r²SCAN predicts that FeGaV2 in F-43m has a states at the Fermi level per eV per atom of its element (V 3d) of 0.12, a states at the Fermi level per eV per atom of its element (Fe 3d) of 0.18, a states at the Fermi level per eV per atom of its element (Ga 4s) of 0.005 and a states at the Fermi level per eV per atom of its element (Ga 4p) of 0.018.